HSE06 hybrid DFT gives antimony on the tellurium site (Sb_Te) in hexagonal molybdenum ditelluride a nearest-neighbor Sb-Mo distance (charge state 0) of 2.71 Å and a Sb off-site displacement, q = 0 of 0.06 Å.
transition-state theory on HSE06-D3(BJ)//r²SCAN+rVV10 predicts that the reaction Ge-H* + Ge2H6 → Ge-GeH3* + GeH4 on H-terminated Si0.5Ge0.5(100)-(2×1) (one H per dimer atom) (surface cell area 1.22 nm², p = 10 Pa) (remark: r2SCAN+rVV10 missed its lab check on sticking probabilities; one random arrangement of the alloy; with estimated vibrations) has a log10 of the net rate per site in s⁻¹ at 150 °C, ignoring competing reactions of -20.7, a log10 of the net rate per site in s⁻¹ at 250 °C, ignoring competing reactions of -16.6, a log10 of the net rate per site in s⁻¹ at 350 °C, ignoring competing reactions of -13.8 and a log10 of the net rate per site in s⁻¹ at 450 °C, ignoring competing reactions of -11.8.
DFT (PBEsol) predicts that α-PbO2-type TiO2 with 4 Sn substituted for Ti per 8 formula units (single SQS, relaxed to zero stress) (remark: the same calculation in r2SCAN+rVV10 missed its lab check; these methods wrongly put other TiO2 phases below rutile; the α-PbO2-type cell's phonons weren't tested) has an energy relative to rutile of -14.3 meV per formula unit.
r²SCAN on HSE06 geometries gives the titanium-hydrogen pair (Ti_Si–H_i) in β-silicon nitride (P63/m) (charge 0, spin 1/2, about Cs symmetry, nucleus: Si with 4 N at 1.67 to 1.78 Å, 2.81 Å from the atom with the most spin) a site spin magnetisation (Voronoi-cell integration) of 0.011 electrons.
PBEsol ΔSCF on r²SCAN+rVV10 geometries gives a Ta atom (in C8H24N4Ta; bonded to 4 N, and to 3 Ru of the surface) of the adsorbed product of the step Ta(NMe2)5 → Ta(NMe2)4* + NMe2* on bare Ru(0001) (coverage 0.99 per nm²) (remark: not checked against measurements; the product may have lower forms; less sure for a transition metal in a compound) a core-level Ta 4f7/2 binding-energy shift (relative to Ta bonded to 5 N in gaseous Ta(NMe2)5, after adding the adsorbate-free surface's work function) of -0.06 eV.
transition-state theory on optB88-vdW//r²SCAN+rVV10 (no better than guessing on published processes) gives the initial uptake of bis(tert-butylimido)bis(dimethylamido)molybdenum after the inhibitor acetylacetone (enol) (100 Pa; a full layer wherever it stays) on bare Mo(110) versus amorphous Si3N4 with 4.3 NH2 and 4.3 NH per nm² (precursor at 10 Pa) (remark: r2SCAN+rVV10 missed its lab check on sticking probabilities; first steps on ideal surfaces, not a film's selectivity; one patch of a glass that a learned potential made; the limits are for a further step that takes 1 s or no time; the slab has a lower form; this approach missed its lab check on selectivity; uptake on Mo(110) may be too low) a log10 uptake-rate ratio, Mo(110) over Si3N4, at 150 °C (lower bound) of 10.2, a log10 uptake-rate ratio, Mo(110) over Si3N4, at 250 °C (lower bound) of 8.0, a log10 uptake-rate ratio, Mo(110) over Si3N4, at 350 °C (lower bound) of 6.5, an upper end of the range of log10(rate on Mo(110) / rate on Si3N4) for uptake at 150 °C of 32.1, an upper end of the range of log10(rate on Mo(110) / rate on Si3N4) for uptake at 250 °C of 25.8 and an upper end of the range of log10(rate on Mo(110) / rate on Si3N4) for uptake at 350 °C of 21.4.
optB88-vdW//rev-vdW-DF2 predicts that the reaction cyclo[CH2CH2CHCHCH]* → CpH* + H* on Si/Ti-terminated C54-TiSi2(131) (axes a < b < c) (remark: the same calculation in rev-vdW-DF2 missed its lab check) has a barrier height from the adsorbed reactant to the transition state of 0.51 eV.
HSE06 hybrid DFT predicts that a vacancy on the indium sublattice (V_In) in monoclinic IGZO (P2/m) (Ga and Zn ordered in rows, charge -1, spin 1, on the In site with 6 O at a mean 2.19 Å, about C2h symmetry, nucleus: Ga with 5 O at 1.87 to 2.17 Å, 3.7 Å from the atom with the most spin, mean of 4 alike) (remark: this charge is never the stable one; the isotropic part lacks core polarization) has a smallest-magnitude principal value of the ⁶⁹Ga hyperfine tensor of -1.06 MHz, a gallium-69 hyperfine parameter along the principal axis of second-strongest coupling of -1.64 MHz and a ⁶⁹Ga principal hyperfine coupling constant (largest in magnitude) of -1.69 MHz.
r²SCAN+rVV10 predicts that the reaction MoOCl4 → MoOCl4* (with its Mo=O added across a bond of the surface's Si, which opens) on α-cristobalite SiO2(101) with a surface Si-H density of 4.9 nm⁻² (A = 1.63 nm² per cell) has a length of the Mo-O bond created by the reaction, measured in the product of 1.88 Å and a length of the O-Si bond created by the reaction, measured in the product of 1.65 Å.
DFT (PBEsol) predicts that random substitution of carbon by nitrogen in cubic titanium monocarbide (Fm-3m) (c = 2.9/100 per lattice site, or 6% relative to C sites only) has a ρ of 5.04 g/cc and a volume change relative to the perfect crystal with the same number of lattice sites (uncertainty at least 0.5 percentage points) of -0.4 %.
PBEsol on HSE06 geometries predicts that phosphorus on the silicon site (P_Si) in sinoite (disilicon dinitride oxide) (charge 0, spin 1/2, about C1 symmetry, nucleus: N with 1 P at 1.70 Å and 2 Si at 1.73 to 1.75 Å, 1.7 Å from the atom with the most spin) (remark: this charge is never the stable one) has an isotropic hyperfine parameter A_iso of ¹⁴N of 26.8 MHz, an axial part b of the ¹⁴N hyperfine interaction (A∥ = a_iso + 2b) of 1.90 MHz, a quadrupolar coupling constant CQ for nitrogen-14 of -2.84 MHz and a site spin magnetisation (Voronoi-cell integration) of 0.048 electrons.
transition-state theory on rev-vdW-DF2//r²SCAN+rVV10 predicts that the reaction OH* + AcOH → OAc* + H2O (AcOH = acetic acid) on hydroxylated monoclinic ZrO2(-111) facet bearing 4.5 bridging OH groups per square nanometer (surface cell area 1.33 nm², p = 10 Pa) (remark: not checked against measurements; an upper limit; the product isn't quite the equation's) has a kB T² d ln k_des/dT for the gaseous product at 250 °C of 0.37 eV and a lg(k_des/s⁻¹) for gaseous product desorption, T = 250 °C of 13.0.
B3LYP-D4/C-PCM with 12 explicit outer waters gives C6H6O(aq) (singlet; ligand, in any protonation state: phenolate) a mean H-bond count with outer waters (solute as donor) of 1 and a mean number of hydrogen bonds donated to the solute by outer-shell water molecules of 2.
transition-state theory with Eckart tunneling on ωB97M-V//ωB97X-D3(BJ) predicts that the gas-phase protolysis Ru(CH3)Cp(CO)2 + HCl → RuCpCl(CO)2 + CH4 (remark: this method missed its lab check on rates; one step's saddle wasn't found in DFT) has a decadic logarithm of the reaction rate constant in cm³ per molecule per second at 100 °C in the high-pressure limit of -24.6, a decadic logarithm of the reaction rate constant in cm³ per molecule per second at 200 °C in the high-pressure limit of -22.2, a decadic logarithm of the reaction rate constant in cm³ per molecule per second at 300 °C in the high-pressure limit of -20.6 and a decadic logarithm of the reaction rate constant in cm³ per molecule per second at 400 °C in the high-pressure limit of -19.4.
PBEsol on r²SCAN geometries gives one impact of a neutral 15 eV He atom on pristine W(100) (incident along the normal, on a line that passes 1.45 Å from W at the top and 1.70 Å from W at the top, slab at 0 K, at the moment of the greatest force on the projectile) (remark: not checked against measurements; one trajectory, not a mean) a potential energy change ΔE_pot from the resting slab and far-off projectile of 13.01 eV.
HSE06 hybrid DFT predicts that interstitial hydrogen in amorphous indium gallium zinc oxide (In:Ga:Zn = 1:1:4) (model 4 (156 atoms/cell), Fermi level at EC, reservoir ½H2) (remark: a learned potential made the glass; the activation energy is too high, to judge by measurements) has an E_f + Em (lowest formation energy, long-range migration barrier), q = +1 of 0.31 eV.
PBEsol on rescaled r²SCAN geometries predicts that the V_Al–F complex in cubic scandium trialuminide (Pm-3m) (F coordination: 1 Al + 2 Sc, incl. E_f(V_Al) vs. elemental Al, F source: HF, H2 released) (remark: not checked against measurements) has a solution energy without ZPE correction of 1.32 eV and a solution energy with zero-point vibrational energy (ZPVE) evaluated at the r2SCAN level of 1.25 eV.
harmonic transition-state theory on RPBE//rev-vdW-DF2 gives SiI* dissociation to I* and Si* on the Mo(110) surface (remark: the saddle is mainly another motion than the bond's breaking) a log10 kf(200 °C) in s⁻¹ of 9.7, a log10 kf(300 °C) in s⁻¹ of 10.1, a log10 kf(400 °C) in s⁻¹ of 10.4 and a log10 of the reverse rate constant in s⁻¹ at 300 °C, per site at unit coverages of 2.2.
r²SCAN on r²SCAN+rVV10 geometries predicts that a Cl atom (in Cl4Mo; bonded to Mo, and to Al of the surface; Cl-Mo 2.55 Å, Cl-surface Al 2.23 Å) of the adsorbed product of the step MoCl5 → MoCl4* + Cl* on bare α-Al2O3(0001) (coverage 0.73 per nm²) (remark: the product may have lower forms) has a ground-state QTAIM charge of Cl of -0.64 e, a QTAIM charge of Cl in the presence of the core hole, including the hole's charge of 0.01 e and an adsorbate Bader electron gain in the core-hole state (overstates charge transfer) of 0.25.
r²SCAN + Boltzmann transport with a constant mean free path gives YAl2Si2 (P-3m1) (r2SCAN structure) (remark: this method missed its lab check; so anisotropic that a polycrystal's value can lie far from the mean) an apparent carrier concentration from the magnitude of the mean Hall coefficient at 295 K of 1.05 ×10²² cm⁻³ and a Hall mobility per nm of mean free path at 295 K of 3.37 cm2/V·s.
HSE06 on r²SCAN geometries predicts that a Zn atom (bonded to 4 O and 1 H; to 4 O without the defect; 1.88 Å from the defect) at an O vacancy holding one H (charge -1; as H on metal; the missing O was bonded to 3 In and 1 Zn; nearest metals In at 2.0 Å, In at 2.1 Å, Zn at 2.3 Å, In at 2.5 Å and Zn at 3.3 Å) in amorphous In-Ga-Zn oxide (In:Ga:Zn = 2:1:1) (remark: such values missed their lab check; a learned potential made the glass; it may ionize in a larger cell; metals trap two of the electrons, and in HSE06 such forms are almost never as stable as charge +1; includes a lasting rearrangement of the glass) has a ⁶⁷Zn quadrupole coupling constant (C_Q) of -23.2 MHz.
scalar-relativistic r²SCAN predicts that an isolated pair of neutral F and Xe atoms (lowest electronic state found, the interaction energy over the bare nuclei's repulsion) (remark: not checked against measurements) has a screening function φ(0.5 Å) of 0.0679, a screening function φ(0.6 Å) of 0.0468, a screening function φ(0.7 Å) of 0.0336, a screening function φ(0.8 Å) of 0.0242, a screening function φ(0.9 Å) of 0.0169 and a screening function φ(1 Å) of 0.0114.
r²SCAN+rVV10 gives wz-GaN:Sr,Ti with 8.33% Sr and 8.33% Ti as percentages of all cation sites (fully relaxed, single Ga40Sr4Ti4N48 SQS, single domain) (remark: not checked against measurements) a C11 of 292 GPa, a C12 of 131 GPa, a C13 of 106 GPa, a C33 of 309 GPa and a C44 of 78 GPa.
r²SCAN+rVV10 gives the reaction Si-CH3 + H2O → Si-OH + CH4 of one molecule with one Si-CH3 bond in organosilicate glass (SiCOH) with two methyl groups to three Si (modelled as Si27C18O45H54) (at one 1.84 Å bond picked as typical, with the attacked Si bonded to 3 O and 1 C, and the leaving C to 3 H and 1 Si at angles of 109°, 110° and 113° to the bond) (remark: this method missed its lab check on reaction energies; the glass is a bond-switching model) a net reaction energy (zero at infinitely separated molecule and glass, byproduct evolved as free gas, exothermic negative) of -1.18 eV.
HSE06 on r²SCAN geometries gives Ge (Fd-3m) with B on 1.56% of the Ge sites (6.8×10²⁰ cm⁻³) (periodic array of neutral dopants, at the undoped r2SCAN lattice, no spin-orbit coupling, conduction band edge taken at L) (remark: not checked against measurements) an EV(doped) − EV(undoped) with the host cores aligned of 0.073 eV, a Bloch spectral weight of the VB edge of 99 %, a VBM weight on B of 1.2 %, a doping-induced conduction band edge shift (aligned at the host cores) of 0.022 eV, a spectral weight retained by the conduction band edge of 99 % and a proportion of the CBM wavefunction residing on B of 0.6 %.
LC-ωPBE-D3(BJ)/SMD//B3LYP-D4 gives the aqueous cleavage of the Si-O bond of SiF2-O in the ring SiF2O(SiH2O)4 (a cluster model of SiO2) by F⁻ (3 extra explicit H2O, [etchant] = 1 M, associative pathway) (remark: this method missed its lab check; in ωB97M-V/SMD it lies below a neighboring minimum, so is no barrier from that side) a ΔG of TS1 for Si-F bond formation at 25 °C with respect to the separate reactants of 29.2 kJ mol⁻¹ and a TS4 Gibbs energy ΔG referenced to the separate reactants at 25 °C (Si–O bond rupture) of 28.0 kJ mol⁻¹.
PBEsol (partly with r²SCAN force constants) + T-matrix and Boltzmann transport predicts that magnesium at an interstitial site (Mg_i) in zincblende indium(III) phosphide (F-43m) (charge state +2, free-carrier scattering neglected) (remark: the same calculation in r2SCAN missed its lab check on dopants that give free carriers; the defect's scattering is probably a little low) has a threshold defect concentration (10% decrease in lattice thermal conductivity κ_lat, 300 K) of 6.6e+18 cm⁻³ and a threshold defect concentration (50% decrease in lattice thermal conductivity κ_lat, 300 K) of 1e+20 cm⁻³.
r²SCAN+rVV10 gives the reaction SiCl4 → SiCl3* + Cl* on adsorbate-free Ge(100) with p(2×2) dimer buckling (A = 1.28 nm² per cell) a length of the Si-Ge bond created by the reaction, measured in the product of 2.38 Å and a length of the Cl-Ge bond created by the reaction, measured in the product of 2.19 Å.
PBE0-D3(BJ)/SMD//B3LYP-D4 predicts that the scission of the Si-N bond of Si(OH)2F-NHSiH3 (a Si3N4 model cluster) by OH⁻ in aqueous solution (3 extra explicit H2O, [etchant] = 1 M, associative pathway) (remark: this method missed its lab check) has a TS4 Gibbs energy ΔG referenced to the separate reactants at 25 °C (Si–N bond rupture) of 4.6 kJ mol⁻¹ and a ΔGPC relative to isolated reactants (T = 25 °C) of -50.9 kJ mol⁻¹.
DFT (PBEsol) gives t-ZrO2:Y (P42/nmc) with 12.5% Y on the cation sublattice and 3.12% charge-compensating V_O on the O sublattice (polar-phase (001) in-plane lattice, ε∥ = +2%, this phase in its lowest-energy epitaxial orientation, single quasirandom Zr28Y4O62 supercell) (remark: not checked against measurements; the tetragonal cell is distorted, and is tetragonal only on average) a minimum pseudocubic lattice parameter of 5.071 Å, an intermediate pseudocubic lattice parameter of 5.191 Å and a longest pseudocubic lattice constant of 5.374 Å.
r²SCAN + defect scattering theory gives phosphorus on the copper site (P_Cu) in tetragonal copper dialuminide (I4/mcm) (remark: not checked against measurements) a direction-averaged residual resistivity per atomic percent in the dilute limit of 5.97 μΩ cm per at.%, a residual resistivity increase per at.% of defects along [100], dilute limit of 6.39 μΩ cm per at.% and a c-axis residual resistivity per atomic percent in the dilute limit of 5.11 μΩ cm per at.%.
ωB97X-D3(BJ) predicts that the gas-phase oxidative addition TaHCp2 + H2 → TaH3Cp2 has a Hirshfeld charge of Ta in the first reactant of 0.24 e, a reactive hydrogen–hydrogen bond length in the second reactant of 0.76 Å and a Mayer bond order of the reactive hydrogen–hydrogen bond in reactant 2 of 1.00.